1. molybdenum lead oxide (Mo₃PbO₈) (space group Immm, #71): r²SCAN DOS near E_F (about ±0.4 eV) 0.273 states/eV per atom, spin polarisation near the Fermi level 80.03 %, highest spin magnetic moment among all atomic sites 1.505 Bohr magnetons
2. Ta4MnRu (space group Pmmn): PET-OMat-S (machine-learned potential) bulk modulus 226 GPa